Relaxed structures from a DFT study of N on S's site in Zn4SeS3 (P-43m)

They can include metastable forms and reference structures, such as a clean host or a free molecule. Learned potentials proposed many of the starting structures, and made any amorphous part.

A periodic cell (NS17Se6Zn24, charge -1), relaxed in HSE06:
48
Lattice="-5.4591 -5.4591 5.4591 -5.4591 5.4591 5.4591 -5.4591 0 -10.9182" pbc="T T T"
Zn -6.848 -1.379 -9.524
S -8.129 0.048 -8.177
Zn -6.616 1.617 -7.074
Zn -9.481 -1.356 -6.858
Se -5.487 0.037 -5.5
S -8.141 2.713 -5.501
Se -10.885 -5.411 -5.42
S -8.242 -2.748 -5.435
Se -10.931 -0.041 -5.422
Zn -6.891 -1.377 -4.101
Zn -9.485 1.391 -4.095
Zn -9.753 -3.841 -3.851
Zn -12.072 -1.605 -3.849
N -10.917 -2.728 -2.735
S -13.593 -0.044 -2.743
S -8.238 -0.05 -2.719
S -2.732 0.004 -2.74
S -10.917 2.714 -2.738
S -5.473 2.736 -2.723
Zn -9.762 -1.61 -1.618
Zn -6.891 -4.056 -1.415
Zn -14.948 -1.37 -1.367
Zn -4.064 -1.41 -1.411
Zn -12.342 1.392 -1.369
Zn -6.892 1.369 -1.425
Zn -9.529 4.076 -1.404
S -8.236 -2.71 -0.049
Se -10.898 -0.049 -0.045
Se -5.46 0.002 -0.007
S -8.19 2.728 -0.003
Zn -9.531 -4.054 1.372
Zn -12.353 -1.364 1.387
Zn -6.873 -1.426 1.367
Zn -9.532 1.369 1.37
Zn -4.031 1.397 1.401
Zn -6.847 4.048 1.407
S -5.438 -2.73 2.719
S -13.7 0.038 2.708
S -8.191 -0.019 2.722
S -10.923 2.731 2.699
S -5.448 2.722 2.754
Zn -6.847 -4.062 4.074
Zn -9.498 -1.426 4.091
Zn -6.847 1.365 4.078
Se -10.925 0.004 5.449
S -8.133 -2.72 5.502
S -8.183 2.722 5.457
Zn -9.487 1.363 6.874

A periodic cell (NS17Se6Zn24, net moment 1 μB), relaxed in HSE06 with forces of up to 0.20 eV/Å left:
48
Lattice="-5.4591 -5.4591 5.4591 -5.4591 5.4591 5.4591 -5.4591 0 -10.9182" pbc="T T T"
Zn -6.847 -1.375 -9.512
S -8.13 0.078 -8.178
Zn -6.719 1.667 -7.027
Zn -9.476 -1.359 -6.871
S -8.204 -2.735 -5.46
Se -5.471 0.101 -5.547
S -8.17 2.725 -5.479
Se -10.9 -5.383 -5.405
Se -10.929 -0.093 -5.385
Zn -6.87 -1.356 -4.116
Zn -9.5 1.373 -4.066
Zn -9.679 -3.815 -3.917
Zn -12.167 -1.665 -3.889
N -10.877 -2.73 -2.744
S -13.592 -0.083 -2.738
S -8.243 -0.081 -2.724
S -2.734 -0.004 -2.737
S -10.918 2.712 -2.735
S -5.492 2.73 -2.723
Zn -9.696 -1.644 -1.545
Zn -6.857 -4.05 -1.419
Zn -14.982 -1.362 -1.36
Zn -4.06 -1.422 -1.41
Zn -12.326 1.367 -1.392
Zn -6.898 1.361 -1.416
Zn -9.519 4.085 -1.427
Se -10.894 -0.067 -0.052
S -8.217 -2.731 -0.035
Se -5.461 -0.004 -0.01
S -8.202 2.735 -0.021
Zn -9.523 -4.048 1.399
Zn -12.35 -1.354 1.402
Zn -6.863 -1.422 1.378
Zn -9.514 1.364 1.365
Zn -4.07 1.401 1.405
Zn -6.857 4.034 1.409
S -5.426 -2.727 2.721
S -8.191 -0.033 2.73
S -13.699 0.07 2.701
S -10.916 2.738 2.669
S -5.465 2.714 2.784
Zn -6.85 -4.06 4.053
Zn -9.518 -1.423 4.082
Zn -6.872 1.349 4.1
S -8.157 -2.742 5.49
Se -10.926 -0.001 5.458
S -8.178 2.726 5.476
Zn -9.483 1.355 6.873

A periodic cell (NS17Se6Zn24, charge +3), relaxed in HSE06 with forces of up to 0.22 eV/Å left:
48
Lattice="-5.4591 -5.4591 5.4591 -5.4591 5.4591 5.4591 -5.4591 0 -10.9182" pbc="T T T"
S -8.104 0.064 -8.267
Zn -6.656 1.333 -7.017
S -8.038 -2.64 -5.56
S -8.126 2.621 -5.63
Se -10.849 -0.016 -5.507
Se -5.405 0.037 -5.346
Zn -9.597 -3.862 -4.595
Zn -9.441 1.352 -4.111
Zn -6.808 -1.407 -3.966
S -10.901 2.693 -2.842
S -8.227 -0.077 -2.733
S -2.695 -0.044 -2.682
S -5.517 2.679 -2.684
S -9.12 -4.582 -2.177
N -10.172 -3.403 -2.217
Zn -12.29 1.345 -1.528
Zn -9.445 -1.552 -1.396
Zn -4.061 -1.42 -1.383
Zn -6.925 1.316 -1.368
Zn -6.816 -3.808 -1.194
Zn -9.792 3.805 -1.234
Se -10.905 -0.044 -0.11
Se -5.445 0.003 -0.004
S -8.228 2.706 -0.009
S -8.163 -2.621 0.225
Zn -11.981 -1.801 1.023
Zn -9.519 1.326 1.403
Zn -4.075 1.426 1.364
Zn -6.884 4.048 1.393
Zn -6.784 -1.281 1.518
Zn -9.421 -4.037 1.563
S -5.412 -2.704 2.745
S -10.913 2.68 2.734
S -5.468 2.725 2.692
S -8.195 0.035 2.779
Zn -3.982 -1.336 3.948
Zn -6.829 -4.041 4.005
Zn -9.576 -1.367 4.005
Zn -6.837 1.435 4.05
Zn -4.041 4.008 3.976
S -8.227 -2.747 5.373
Se -11.004 -0.013 5.412
S -8.194 2.705 5.449
Se -5.456 5.402 5.421
Zn -7.221 -1.058 6.453
Zn -9.604 1.423 6.794
Zn -6.908 4.028 6.825
S -8.25 0.019 8.14

A periodic cell (NS17Se6Zn24, charge +3, net moment 2 μB), relaxed in HSE06 with forces of up to 0.19 eV/Å left:
48
Lattice="-5.4591 -5.4591 5.4591 -5.4591 5.4591 5.4591 -5.4591 0 -10.9182" pbc="T T T"
Zn -6.842 1.287 -6.812
S -7.999 -2.604 -5.67
Se -10.823 -0.035 -5.508
S -8.195 2.682 -5.55
Se -5.465 -0.014 -5.326
Zn -9.406 -4.044 -4.824
Zn -9.455 1.333 -4.079
Zn -6.862 -1.426 -3.958
Zn -4.001 1.351 -3.948
S -10.837 2.727 -2.827
S -8.249 -0.085 -2.7
S -2.699 -0.059 -2.711
S -5.489 2.657 -2.689
S -9.314 -4.221 -2.472
N -10.409 -3.15 -2.128
Zn -12.249 1.364 -1.585
Zn -4.024 -1.42 -1.375
Zn -6.897 1.306 -1.379
Zn -9.486 -1.387 -1.26
Zn -6.659 -3.731 -1.07
Zn -9.831 3.747 -1.077
Se -10.978 0.032 0.002
Se -5.443 -0.035 -0.014
S -8.187 2.663 0.021
S -8.192 -2.656 0.201
Zn -11.995 -1.799 1.066
Zn -4.067 1.403 1.331
Zn -6.875 4.026 1.405
Zn -6.787 -1.321 1.504
Zn -9.485 1.341 1.458
S -2.637 0.075 2.628
S -5.394 -2.732 2.707
S -10.908 2.702 2.736
S -5.457 2.681 2.669
S -8.17 0.009 2.785
Zn -3.992 -1.338 3.896
Zn -4.059 3.992 3.924
Zn -6.837 -4.049 3.959
Zn -9.549 -1.393 3.997
Zn -6.813 1.416 4.067
Se -5.49 5.366 5.323
S -8.209 -2.774 5.354
Se -10.968 -0.05 5.429
S -8.158 2.703 5.463
Zn -7.151 -1.133 6.459
Zn -9.545 1.388 6.795
Zn -6.86 4.035 6.841
S -8.188 -0.022 8.13

A periodic cell (NS17Se6Zn24, charge +3), relaxed in DD-RSH-CAM with forces of up to 0.33 eV/Å left:
48
Lattice="-5.4591 -5.4591 5.4591 -5.4591 5.4591 5.4591 -5.4591 0 -10.9182" pbc="T T T"
S -8.068 0.09 -8.271
Zn -6.665 1.518 -7.144
S -8.085 -2.68 -5.61
Se -5.054 0.149 -5.638
S -8.098 2.643 -5.638
Se -10.82 -0.059 -5.499
Zn -9.842 -3.53 -4.37
Zn -9.415 1.353 -4.151
Zn -6.983 -1.604 -3.925
S -10.932 2.647 -2.893
S -8.18 -0.059 -2.771
S -2.708 -0.057 -2.67
S -5.526 2.673 -2.696
N -10.2 -3.276 -2.44
S -9.329 -4.626 -1.966
Zn -12.33 1.305 -1.55
Zn -9.51 -1.599 -1.501
Zn -4.07 -1.458 -1.384
Zn -6.87 1.273 -1.36
Zn -9.79 3.467 -1.174
Zn -6.933 -3.848 -1.144
Se -10.877 -0.035 -0.15
Se -16.273 0.039 0.016
Se -5.407 -0.019 0.013
S -8.156 2.61 0.073
S -8.18 -2.509 0.214
Zn -11.989 -1.732 1.04
Zn -1.396 -1.35 1.303
Zn -9.519 1.255 1.443
Zn -4.064 1.431 1.384
Zn -6.859 4.054 1.435
Zn -6.767 -1.261 1.548
Zn -9.333 -3.952 1.6
S -5.415 -2.715 2.747
S -10.954 2.636 2.73
S -5.45 2.724 2.73
S -8.193 0.015 2.841
Zn -3.957 -1.329 3.901
Zn -6.794 -4.098 4.031
Zn -9.59 -1.401 4.033
Zn -6.817 1.425 4.084
S -8.218 -2.776 5.37
Se -11.022 -0.015 5.406
S -8.172 2.711 5.46
Zn -7.214 -1.08 6.443
Zn -9.612 1.435 6.78
S -8.271 -0.004 8.109
Zn -9.514 -1.409 9.478

A periodic cell (NS17Se6Zn24, charge +2, net moment 1 μB), relaxed in DD-RSH-CAM with forces of up to 0.15 eV/Å left:
48
Lattice="-5.4591 -5.4591 5.4591 -5.4591 5.4591 5.4591 -5.4591 0 -10.9182" pbc="T T T"
S -8.08 0.069 -8.267
Zn -6.549 1.302 -7.031
S -8.112 2.605 -5.657
S -8.102 -2.673 -5.553
Se -10.842 -0.006 -5.493
Se -5.506 0.013 -5.279
Zn -9.663 -3.809 -4.387
Zn -9.435 1.389 -4.09
Zn -6.892 -1.434 -3.973
S -10.872 2.742 -2.807
S -8.278 -0.094 -2.703
S -2.7 -0.044 -2.687
S -5.533 2.681 -2.678
N -10.112 -3.496 -2.289
S -8.942 -4.674 -2.226
Zn -9.47 -1.668 -1.455
Zn -12.274 1.385 -1.503
Zn -4.069 -1.431 -1.403
Zn -6.951 1.313 -1.37
Zn -9.731 4.005 -1.261
Zn -6.83 -3.838 -1.23
Se -10.888 -0.077 -0.147
Se -5.444 0.005 -0.013
S -8.24 2.731 -0.035
S -8.176 -2.645 0.22
Zn -12.023 -1.773 1.043
Zn -9.536 1.343 1.359
Zn -4.061 1.419 1.375
Zn -6.896 4.037 1.384
Zn -9.469 -4.081 1.524
Zn -6.805 -1.283 1.5
S -5.42 -2.681 2.746
S -10.92 2.679 2.715
S -5.457 2.737 2.692
S -8.209 0.051 2.769
Zn -6.819 -4.057 4
Zn -9.583 -1.369 3.999
Zn -3.958 -1.33 3.959
Zn -6.832 1.44 4.048
Zn -4.036 4.026 4.013
S -8.222 -2.746 5.369
Se -10.994 -0.007 5.423
S -8.199 2.703 5.452
Zn -7.217 -1.054 6.467
Zn -9.607 1.433 6.815
Zn -6.874 4.035 6.805
S -8.239 0.032 8.161
Se -10.899 -0.015 10.888

A periodic cell (NS17Se6Zn24, charge +1), relaxed in DD-RSH-CAM:
48
Lattice="-5.4591 -5.4591 5.4591 -5.4591 5.4591 5.4591 -5.4591 0 -10.9182" pbc="T T T"
Zn -6.984 -1.375 -9.392
Zn -6.707 1.335 -7.263
Zn -9.593 -1.46 -6.754
Se -5.426 0.103 -5.587
S -8.067 2.647 -5.57
S -8.094 -2.723 -5.47
Se -10.977 -0.098 -5.337
Se -11.264 -4.867 -4.847
Zn -6.744 -1.338 -4.157
Zn -12.19 -1.809 -4.09
Zn -9.513 1.421 -4.148
Zn -9.281 -3.811 -3.823
N -11.219 -3.467 -3.464
S -5.425 -2.69 -2.759
S -13.516 -0.101 -2.776
S -8.116 0.047 -2.824
S -10.874 2.767 -2.78
S -2.742 0.002 -2.702
Zn -14.754 -1.574 -1.571
Zn -12.262 1.398 -1.472
Zn -4.055 -1.397 -1.36
Zn -6.81 1.454 -1.423
Zn -9.479 4.077 -1.413
Zn -9.101 -1.066 -1.117
S -8.129 -2.763 0.014
Se -10.891 0.015 -0.028
Se -5.514 -0.019 0.003
S -8.167 2.739 -0.012
Zn -12.314 -1.422 1.327
Zn -9.524 -4.061 1.401
Zn -9.482 1.426 1.41
Zn -4.179 1.4 1.427
Zn -6.874 4.084 1.411
Zn -6.796 -1.45 1.48
S -10.911 -2.698 2.685
S -13.564 -0.002 2.724
S -8.159 0.006 2.73
S -5.454 -2.823 2.802
S -2.934 -0.038 2.798
S -5.533 2.767 2.834
Zn -9.585 -1.311 4.017
Zn -12.233 1.412 4.04
Zn -7.019 -3.979 4.11
Zn -6.873 1.34 4.166
S -8.401 -2.683 5.451
Se -10.918 0.033 5.502
S -8.18 2.745 5.507
Zn -9.464 1.35 6.909

A periodic cell (NS17Se6Zn24, charge -1), relaxed in DD-RSH-CAM:
48
Lattice="-5.4591 -5.4591 5.4591 -5.4591 5.4591 5.4591 -5.4591 0 -10.9182" pbc="T T T"
Zn -6.847 -1.378 -9.522
S -8.126 0.051 -8.171
Zn -6.613 1.619 -7.075
Zn -9.48 -1.356 -6.855
Se -5.492 0.037 -5.501
S -8.136 2.705 -5.503
Se -10.88 -5.411 -5.419
S -8.246 -2.756 -5.433
Se -10.936 -0.045 -5.42
Zn -6.895 -1.378 -4.102
Zn -9.485 1.388 -4.096
Zn -9.756 -3.839 -3.85
Zn -12.07 -1.607 -3.847
N -10.917 -2.729 -2.735
S -8.242 -0.053 -2.713
S -13.589 -0.048 -2.749
S -2.732 0.007 -2.739
S -10.917 2.711 -2.738
S -5.475 2.737 -2.724
Zn -9.764 -1.612 -1.62
Zn -6.893 -4.055 -1.417
Zn -14.944 -1.371 -1.366
Zn -4.064 -1.41 -1.412
Zn -12.342 1.389 -1.369
Zn -6.892 1.368 -1.425
Zn -9.529 4.077 -1.406
S -8.24 -2.705 -0.053
Se -10.893 -0.052 -0.048
Se -5.459 0.004 -0.006
S -8.19 2.729 -0.004
Zn -9.532 -4.053 1.37
Zn -12.354 -1.364 1.384
Zn -6.874 -1.427 1.365
Zn -9.532 1.368 1.369
Zn -4.028 1.399 1.403
Zn -6.847 4.048 1.408
S -5.437 -2.728 2.719
S -13.703 0.041 2.701
S -8.191 -0.019 2.722
S -10.925 2.731 2.696
S -5.446 2.723 2.757
Zn -6.846 -4.06 4.076
Zn -9.497 -1.426 4.092
Zn -6.847 1.364 4.08
Se -10.926 0.006 5.448
S -8.13 -2.714 5.505
S -8.183 2.723 5.458
Zn -9.486 1.362 6.874

A periodic cell (NS17Se6Zn24, net moment 1 μB), relaxed in DD-RSH-CAM with forces of up to 0.10 eV/Å left:
48
Lattice="-5.4591 -5.4591 5.4591 -5.4591 5.4591 5.4591 -5.4591 0 -10.9182" pbc="T T T"
Zn -6.851 -1.365 -9.508
S -8.129 0.098 -8.168
Zn -6.759 1.69 -6.992
Zn -9.471 -1.353 -6.874
Se -5.483 0.121 -5.565
S -8.173 -2.726 -5.482
S -8.194 2.74 -5.453
Se -10.896 -5.372 -5.397
Se -10.94 -0.123 -5.372
Zn -6.847 -1.345 -4.13
Zn -9.516 1.36 -4.063
Zn -9.643 -3.793 -3.966
Zn -12.217 -1.679 -3.922
N -10.861 -2.721 -2.744
S -13.594 -0.104 -2.734
S -8.242 -0.092 -2.722
S -2.731 -0.005 -2.736
S -10.916 2.726 -2.734
S -5.499 2.723 -2.728
Zn -9.65 -1.648 -1.512
Zn -6.844 -4.055 -1.424
Zn -4.058 -1.425 -1.412
Zn -12.309 1.356 -1.399
Zn -6.907 1.357 -1.416
Zn -9.521 4.098 -1.425
Zn -15.004 -1.362 -1.348
Se -10.887 -0.084 -0.056
S -8.193 -2.742 -0.021
Se -5.465 -0.011 -0.015
S -8.209 2.735 -0.021
Zn -9.525 -4.054 1.398
Zn -6.854 -1.418 1.384
Zn -12.355 -1.346 1.41
Zn -9.513 1.357 1.363
Zn -4.088 1.393 1.407
Zn -6.859 4.031 1.407
S -5.416 -2.732 2.72
S -8.187 -0.029 2.735
S -13.708 0.096 2.688
S -10.91 2.736 2.666
S -5.475 2.709 2.786
Zn -6.848 -4.06 4.048
Zn -9.528 -1.42 4.075
Zn -6.862 1.335 4.117
S -8.186 -2.755 5.477
Se -10.919 -0.005 5.465
S -8.174 2.728 5.478
Zn -9.471 1.349 6.874

A periodic cell (NS17Se6Zn24, charge +3), relaxed in HSE06 with forces of up to 0.17 eV/Å left:
48
Lattice="-5.4591 -5.4591 5.4591 -5.4591 5.4591 5.4591 -5.4591 0 -10.9182" pbc="T T T"
S -8.074 0.083 -8.271
Zn -6.659 1.526 -7.171
Se -5.038 0.147 -5.665
S -8.107 -2.684 -5.591
S -8.101 2.634 -5.644
Se -10.837 -0.032 -5.515
Zn -9.845 -3.571 -4.381
Zn -9.426 1.348 -4.149
Zn -7.041 -1.657 -3.869
S -10.934 2.64 -2.87
S -8.187 -0.056 -2.765
S -2.702 -0.048 -2.679
S -5.503 2.662 -2.704
N -10.214 -3.276 -2.44
S -9.301 -4.631 -1.974
Zn -9.518 -1.591 -1.489
Zn -12.333 1.303 -1.529
Zn -4.057 -1.432 -1.374
Zn -6.865 1.278 -1.367
Zn -9.797 3.451 -1.154
Zn -6.902 -3.837 -1.126
Se -10.889 -0.044 -0.128
Se -16.296 0.031 -0.004
Se -5.412 -0.01 0.016
S -8.153 2.605 0.074
S -8.171 -2.516 0.211
Zn -11.968 -1.784 1.02
Zn -1.394 -1.356 1.319
Zn -9.524 1.261 1.442
Zn -4.057 1.434 1.381
Zn -6.856 4.055 1.433
Zn -6.771 -1.26 1.543
Zn -9.327 -3.965 1.577
S -5.414 -2.703 2.743
S -10.942 2.649 2.745
S -5.444 2.728 2.723
S -8.194 0.02 2.829
Zn -3.965 -1.323 3.915
Zn -6.798 -4.082 4.022
Zn -9.585 -1.392 4.025
Zn -6.829 1.443 4.07
S -8.217 -2.76 5.369
Se -11.008 -0.015 5.415
S -8.173 2.72 5.461
Zn -7.222 -1.06 6.432
Zn -9.604 1.443 6.785
S -8.263 0.005 8.112
Zn -9.507 -1.408 9.47

A periodic cell (NS17Se6Zn24, charge +3, net moment 2 μB), relaxed in DD-RSH-CAM with forces of up to 0.20 eV/Å left:
48
Lattice="-5.4591 -5.4591 5.4591 -5.4591 5.4591 5.4591 -5.4591 0 -10.9182" pbc="T T T"
Zn -6.833 1.303 -6.827
S -7.98 -2.588 -5.692
S -8.195 2.681 -5.55
Se -10.814 -0.039 -5.504
Se -5.477 -0.003 -5.329
Zn -9.412 -4.023 -4.837
Zn -9.454 1.343 -4.077
Zn -6.873 -1.428 -3.953
Zn -4.004 1.348 -3.942
S -10.83 2.751 -2.834
S -8.261 -0.085 -2.698
S -2.697 -0.06 -2.706
S -5.497 2.653 -2.681
S -9.303 -4.222 -2.482
N -10.401 -3.162 -2.139
Zn -12.24 1.373 -1.6
Zn -4.023 -1.43 -1.383
Zn -6.903 1.295 -1.381
Zn -9.498 -1.392 -1.26
Zn -6.654 -3.727 -1.059
Zn -9.822 3.749 -1.072
Se -10.984 0.039 0.006
Se -5.447 -0.042 -0.021
S -8.179 2.656 0.021
S -8.202 -2.65 0.206
Zn -12.016 -1.779 1.093
Zn -4.067 1.394 1.324
Zn -6.875 4.026 1.407
Zn -6.794 -1.316 1.51
Zn -9.481 1.333 1.46
S -2.628 0.084 2.625
S -5.397 -2.733 2.713
S -10.91 2.687 2.734
S -5.455 2.676 2.659
S -8.17 0.011 2.803
Zn -3.987 -1.325 3.887
Zn -4.062 3.986 3.924
Zn -6.836 -4.051 3.962
Zn -9.55 -1.402 3.999
Zn -6.803 1.416 4.071
Se -5.49 5.36 5.322
S -8.208 -2.777 5.358
Se -10.963 -0.059 5.427
S -8.164 2.688 5.461
Zn -7.145 -1.14 6.468
Zn -9.547 1.38 6.804
Zn -6.866 4.036 6.831
S -8.19 -0.027 8.138
